DFT results

crystal & space group & method & bulk modulus [GPa] \\
\hline
AlNbZr & P63/mmc & HSE & 139 \\